CuAgSbO<sub>3</sub> in Pc, 5 GPa / r2SCAN50+SOC / calculated VBM–CBM gap: 5.55 eV
Cs2NaMnH6 in P-3m1, spins 120° spiral / HSE / calculated VBM–CBM gap: 2.57 eV
Mn3FeZn2Al2 in Fmmm / AM05 / calculated VBM–CBM gap: 0.00 eV
PNO2F6 in C2/m, +2% biaxial strain in the (001) plane / r2SCAN+D3(BJ) (remark: doubtful) / calculated VBM–CBM gap: 3.91 eV